Simulation summary

When an isolated 1.12 nm thick (101) slab of copper dialuminide (#140) (conduction along [11̄1̄] at 300 K, partitioned by atomic-sphere projection weights, slab of 18 atomic layers cleaved to leave Al 0.34 Å above the underlying Cu plane on each face, ordered array of 4.3 O adatoms per nm² on the upper face) is calculated with r2SCAN, the fraction of the ballistic conductance carried by layer 6 from the top (Al) is 3.7 %, the fraction of the ballistic conductance carried by layer 7 from the top (Al) is 3.6 %, the fraction of the ballistic conductance carried by layer 8 from the top (Cu) is 9.2 %, the fraction of the ballistic conductance carried by layer 9 from the top (Al) is 4.3 %, the fraction of the ballistic conductance carried by layer 10 from the top (Al) is 4.1 % and the fraction of the ballistic conductance carried by layer 11 from the top (Cu) is 9.7 %.